First-principles data

Formula & Space group & Theory & Result \\
\hline
tetragonal terbium manganese germanide (TbMn2Ge2) & I4/mmm, No. 139 & r²SCAN & lowest plasma frequency of any direction 1.59 eV; highest plasma frequency of any direction 2.00 eV; plasma frequency along a 1.59 eV; plasma frequency along b 1.59 eV; plasma frequency along c 2.00 eV; root-mean-square Fermi velocity 1.96 10⁵ m/s \\
NiW$_2$B$_2$ & Immm & r²SCAN & lowest plasma frequency of any direction 3.37 eV; highest plasma frequency of any direction 3.56 eV; plasma frequency along a 3.47 eV; plasma frequency along b 3.56 eV; plasma frequency along c 3.37 eV; root-mean-square Fermi velocity 3.96 10⁵ m/s \\
Hf$_4$S & P2/c & r²SCAN & lowest plasma frequency of any direction 2.36 eV; highest plasma frequency of any direction 2.90 eV; plasma frequency along a 2.90 eV; plasma frequency along b 2.36 eV; plasma frequency along c 2.44 eV; root-mean-square Fermi velocity 3.20 10⁵ m/s \\
Bi$_6$Al$_2$Ca$_5$ & Pbam & r2SCAN+rVV10 & lowest plasma frequency of any direction 0.95 eV; highest plasma frequency of any direction 2.20 eV; plasma frequency along a 2.20 eV; plasma frequency along b 0.95 eV; plasma frequency along c 1.90 eV; root-mean-square Fermi velocity 4.44 10⁵ m/s \\
Ga$_5$CoSc & P4/mmm & r²SCAN & lowest plasma frequency of any direction 3.69 eV; highest plasma frequency of any direction 5.19 eV; plasma frequency along a 5.19 eV; plasma frequency along b 5.19 eV; plasma frequency along c 3.69 eV; root-mean-square Fermi velocity 6.86 10⁵ m/s \\
Ir$_4$YCa$_2$Ge$_4$ & I$\bar{4}$2m & r²SCAN & lowest plasma frequency of any direction 2.29 eV; highest plasma frequency of any direction 2.71 eV; plasma frequency along a 2.71 eV; plasma frequency along b 2.71 eV; plasma frequency along c 2.29 eV; root-mean-square Fermi velocity 4.23 10⁵ m/s \\
Bi3PS2 & C2/c & r2SCAN+rVV10 & lowest plasma frequency of any direction 4.30 eV; highest plasma frequency of any direction 5.87 eV; plasma frequency along a 5.77 eV; plasma frequency along b 4.30 eV; plasma frequency along c 5.11 eV; root-mean-square Fermi velocity 7.61 10⁵ m/s \\
In$_4$Pt$_2$Ac & Pnma & PBEsol & lowest plasma frequency of any direction 2.50 eV; highest plasma frequency of any direction 5.49 eV; plasma frequency along a 2.50 eV; plasma frequency along b 5.49 eV; plasma frequency along c 3.23 eV; root-mean-square Fermi velocity 6.08 10⁵ m/s \\
CoTmSi$_2$ & Cmcm & r²SCAN & lowest plasma frequency of any direction 2.82 eV; highest plasma frequency of any direction 6.00 eV; plasma frequency along a 5.15 eV; plasma frequency along b 2.82 eV; plasma frequency along c 6.00 eV; root-mean-square Fermi velocity 5.83 10⁵ m/s \\
GaPdY & Pnma & PBEsol & lowest plasma frequency of any direction 2.90 eV; highest plasma frequency of any direction 4.09 eV; root-mean-square Fermi velocity 4.18 10⁵ m/s; resistivity times mean free path 15.7 10⁻¹⁶ Ω m²; resistivity times mean free path, along the best axis 13.0 10⁻¹⁶ Ω m²; resistivity times mean free path, along the worst axis 25.1 10⁻¹⁶ Ω m² \\
TaBaO$_3$ & Pm$\bar{3}$m & r²SCAN & lowest plasma frequency of any direction 4.89 eV; highest plasma frequency of any direction 4.89 eV; plasma frequency along a 4.89 eV; plasma frequency along b 4.89 eV; plasma frequency along c 4.89 eV; root-mean-square Fermi velocity 7.36 10⁵ m/s \\
Ti$_3$ON$_3$ & I$\bar{4}$3m & r²SCAN & lowest plasma frequency of any direction 2.07 eV; highest plasma frequency of any direction 2.07 eV; plasma frequency along a 2.07 eV; plasma frequency along b 2.07 eV; plasma frequency along c 2.07 eV; root-mean-square Fermi velocity 2.96 10⁵ m/s \\
Fe$_2$CeGeC & Cmcm & r²SCAN & lowest plasma frequency of any direction 0.46 eV; highest plasma frequency of any direction 0.78 eV; plasma frequency along a 0.78 eV; plasma frequency along b 0.46 eV; plasma frequency along c 0.68 eV; root-mean-square Fermi velocity 1.44 10⁵ m/s \\
Ba2Ta5O9 & P4/mmm & r²SCAN & lowest plasma frequency of any direction 0.99 eV; highest plasma frequency of any direction 3.83 eV; plasma frequency along a 3.83 eV; plasma frequency along b 3.83 eV; plasma frequency along c 0.99 eV; root-mean-square Fermi velocity 6.34 10⁵ m/s \\